Computed values

* 4H-SiC (space group P6₃mc), substitutional tellurium on the carbon site (Te_C), 4H polytype, quasi-cubic (k) C site, charge +2, no free-carrier scattering, 1e20 defects/cm³: r2SCAN + T-matrix and Boltzmann transport (remark: this method missed its lab check on dopants that give free carriers) average defect scattering rate of 2 THz phonons from mass contrast alone 1.6 ns⁻¹, average defect scattering rate of 3 THz phonons from mass contrast alone 14 ns⁻¹, average defect scattering rate of 4 THz phonons from mass contrast alone 110 ns⁻¹, average defect scattering rate of 6 THz phonons from mass contrast alone 280 ns⁻¹, average defect scattering rate of 8 THz phonons from mass contrast alone 76 ns⁻¹, average defect scattering rate of 12 THz phonons from mass contrast alone 77 ns⁻¹